Computed values

Formula	Space group	System	Method	Remark	Result
trigonal indium gallium sulfide (InGaS2)	#164	zinc atom occupying a gallium lattice site, 12.5% Zn-doped, under +0.75% (0001) epitaxial strain	PBE+D3(BJ)	doubtful: the moment doesn't fit the electron count, so bands are partly filled on this k-mesh	net spin moment of the cell 0.557 μB; largest spin moment on one atom 0.043 μB
orthorhombic calcium bismuth niobium oxide (Ca2BiNbO6)	#38	tungsten atom occupying a niobium lattice site, 1 out of 4	DFT-LDA	-	net spin moment of the cell 0.999 μB; largest spin moment on one atom 0.531 μB
tetragonal Mg5S4Se	#119	phosphorus atom occupying a sulfur lattice site (site 2 of 2), doped with 12.5% phosphorus	PBE0	doubtful	net spin moment of the cell 1 μB
InGa3Te2Se2	P3m1	As substituting for Se (site 1 of 2), 12.5% As	DFT-LDA	doubtful	net spin moment of the cell 0.172 μB; largest spin moment on one atom 0.010 μB